Ti3SiO (Cmcm) / r2SCAN+rVV10 / elongation ratio of the Wulff shape 1.25 / ECS flatness 1.04 / surface area fraction of the dominant form on the equilibrium crystal shape 48 % / Wulff-averaged surface energy 2.15 J/m^2 / nanoparticle formation energy (size 5 nm) -1.407 eV/atom / sphericity of the Wulff shape 0.91
rock salt EuTe (Fm-3m) / r2SCAN+rVV10 / elongation ratio of the Wulff shape 1 / ECS flatness 1 / surface area fraction of the dominant form on the equilibrium crystal shape 100 % / Wulff-averaged surface energy 0.501 J/m^2 / nanoparticle formation energy (size 5 nm) -1.813 eV/atom / sphericity of the Wulff shape 0.81